DFT results

GaN(0001) with three F for every four top Ga atoms, reaction Ga(hfac)2* + F* + Hhfac(g) → Ga(hfac)3* + HF(g) at a top Ga atom (originally bonded to 3 N and 3 F), surface area of 1.40 nm² per cell
functional: RPBE//r²SCAN+rVV10
remark: not checked against measurements; a state may be metastable; crowded by its periodic images; the polar slab has an unscreened field
ligand uptake energy (negative = exothermic): 1.40 eV

α-AlF3(11-20), reaction Al(HCOO)2* + F* + HCOOH(g) → Al(HCOO)3* + HF(g) at a top Al atom (originally bonded to 5 F), 1.39 nm² cell
functional: ωB97M-V//r²SCAN+rVV10
remark: not checked against measurements; a state may be metastable
ligand uptake energy (negative = exothermic): -0.18 eV